First-principles data

At the rVV10 level, GdCd4O10B3 (Cm, monoclinic) shows a spin magnetic moment of Gd of 6.78 μ_B.